one-shot HSE06 on r2SCAN+rVV10 orbitals and geometries gives a polar o-phase (Pca21) ZrO2 (011) film with 4 layers of metal ions and vacuum on both sides (1×2 slab, polar c axis, 1 extra O²⁻ on the as-cut positive face and as many missing from the as-cut negative face per 76 Å² cell) (remark: not checked against measurements; the film left that phase as it relaxed, and what it became depends on the search) a slab energy in excess of the bulk crystal divided by the total area of both surfaces of 1.302 J/m² and a relative energy with the bulk monoclinic (P21/c) phase set to zero of 831.0 meV per cation.

r2SCAN+rVV10 gives wz-AlN:Ca,Si with 16.7% Ca and 16.7% Si as percentages of all cation sites ((0001) layer biaxially strained by -3%, one Al32Ca8Si8N48 quasirandom cell, no configurational averaging) (remark: this method missed its lab check) a high-frequency dielectric constant perpendicular to the c axis of 4.45 and an ε∞ parallel to c of 4.66.

r2SCAN+rVV10 predicts that the reaction Ga(acac)* + 2 F* → Ga vacancy + GaF2(acac)(g) at a top Ga atom (originally bonded to 5 F) on GaF3(01-12) at its fivefold site (2.01 nm² cell) (remark: not checked against measurements) has a desorption energy of the volatile etch product of 4.90 eV.

RPBE-D3//r2SCAN+rVV10 predicts that dried amorphous SiO2 with strained, exposed Si sites, 1.4 free OH/nm² and adsorbed HF (adsorbed as the whole molecule, 0.69 per square nanometre) (remark: the same calculation in r2SCAN+rVV10 missed its lab check; one small patch, and a learned potential made the glass; the surface is metastable, as it has a lower form) has an adsorption energy (negative if bound) of -0.56 eV.

HSE06 on r2SCAN geometries predicts that an O atom (neighbours Ga at 1.88 Å (which has 4 O), Zn at 1.91 Å (5 O), In at 2.06 Å (5 O); 2.45 Å from the defect) at an O vacancy holding one H (charge -1; as H on metal; the missing O was bonded to 1 In, 1 Ga and 2 Zn; nearest metals Zn at 1.9 Å, Ga at 1.9 Å, In at 2.3 Å, Zn at 2.4 Å and Ga at 3.5 Å) in reduced-density amorphous InGaZnO4 (ρ = 5.53 g cm⁻³) (remark: such values missed their lab check; a learned potential made the glass; it may ionize in a larger cell; metals trap two of the electrons, and in HSE06 such forms are almost never as stable as charge +1) has a C_Q(¹⁷O) of 6.22 MHz and a η (EFG) of 0.20.

LDA predicts that polar orthorhombic (Pca21) HfO2 with Al on 6.25% of the cation sites and F on 3.12% of the anion sites (fully relaxed Hf30Al2O62F2 supercell, one special quasi-random structure) (remark: not checked against measurements) has a direction-averaged optical permittivity of 5.00.

RPBE+D4 gives diffusion of the Al self-interstitial along the coincidence interface of NiAl(110) with two sheets of graphene (9:20 surface unit cell match, twist angle 30°, graphene strain 0.8% and -1.2%) (remark: the same calculation in r2SCAN missed its lab check; an idealized interface; its dispersion energy is unsure; the defect's lowest form includes an antisite, and might come apart) an E_seg relative to the same defect in bulk NiAl (negative = bound) of -4.67 eV.

a mean-field microkinetic model on optB88-vdW//rev-vdW-DF2 (worse than guessing on published processes) predicts that thermal ALD cycle RhCp(CO)2/purge/NH3/purge for Rh growth on Rh(211) (doses: 10 Pa for 2 s then 100 Pa for 10 s, with 5 s purges) (remark: this model missed its lab check; every site acts as a step edge in the model; the precursor already loosens a ligand as it lands; the model has no sink for the precursor's carbon, so any that stays limits growth; near this end, the cycles swing, perhaps falsely, and their mean is taken) has a minimum temperature of the ALD window, scanned from 50 to 400 °C of 375 °C.

r2SCAN molecular dynamics predicts that the recoil ejection of F from the surface of clean Si(100)-p(2×2) (buckled dimers) + 3.4 HF/nm² (momentum imparted along the outward normal to the topmost atom, F, held to the surface by 1 F-Si bond, 1.18 nm² surface cell at 0 K) (remark: this method missed its lab check on differences between elements' cohesive energies) has a recoil ejection threshold of 6.70 eV and a ratio of the recoil energy threshold to the removal energy with atoms held fixed of 1.16.

optB88-vdW//rev-vdW-DF2 gives the reaction CH2CH* → C2H2* + H* on Si-terminated C54-TiSi2(111) (remark: the same calculation in rev-vdW-DF2 missed its lab check) a forward barrier Ea,fwd, referenced to the adsorbed reactant of 0.68 eV.

r²SCAN gives cubic CoSi2 (space group #225) (fluorite structure, uniaxial tension along [111], all other stress components relaxed) (remark: the structure may change to another form before the highest stress) a true stress at 9.4% elongation of 13.2 GPa, a true stress at 10% elongation of 13.1 GPa, a true stress at 12.5% elongation of 17.3 GPa, a true stress at 15% elongation of 21.9 GPa, a true stress at 17.5% elongation of 25.9 GPa and a true stress at 20% elongation of 29.5 GPa.

ωB97M-V//ωB97X-D3(BJ) gives the gas-phase dissociation YCp3⁺ → YCp2 + Cp⁺ (remark: not checked against measurements) a dissociation energy at 0 K of 5.31 eV.

HSE06 gives one added water molecule (whole or as two hydroxyls) in amorphous In-Ga-Zn oxide (In:Ga:Zn = 3:1:1) (at a site beside a void where it rests at charge 0 as two hydroxyls, with O bonded to In at 2.15 Å, In at 2.19 Å, In at 2.23 Å, and O bonded to Ga at 2.14 Å, In at 2.25 Å, In at 2.32 Å, Fermi level at the conduction band minimum, against water vapour) (remark: a learned potential made the glass; not checked against measurements, and a related check on crystals missed; without dispersion; one site in one model) an E_f (q = 0) of -1.07 eV.

HSE06 on r2SCAN+rVV10 geometries gives the polar Pca2₁ phase of HfO2 with 6.25 cat.% Ti ((111) film biaxially strained by +1%, one Hf30Ti2O64 SQS, P reversal in 32 f.u., lowest path found, path unconstrained) (remark: not checked against measurements) a ferroelectric switching energy barrier of 20.2 meV per formula unit.

r2SCAN+rVV10 predicts that the etch step (*N)2(*NH)Si(NH2) + H2O(g) → (*N)(*NH)Si(NH2)(OH) + *NH (H2O breaking the Si-N back bond (to *N)) on NH2/NH-terminated a-Si3N4 (4.3 NH2 nm⁻², 4.3 NH nm⁻²) (Si site with initial Si-N bond lengths of 1.71, 1.71, 1.81 and 1.85 Å, cleavage of the 1.85 Å bond, 1.16 nm² surface cell) (remark: one patch of a glass that a learned potential made; one site of one small amorphous model; the surface is metastable, as it has a lower form; so low a frequency is only rough) has a ν_imag(TS) (lower bound) of 135 cm-1.

PBE0-D3(BJ)//ωB97X-D3(BJ) gives HfCl2Br⁻ formation by electron attachment to gas-phase HfCl3Br with loss of a neutral chlorine atom (remark: not checked against measurements) a thermodynamic threshold energy at 0 K of 3.97 eV.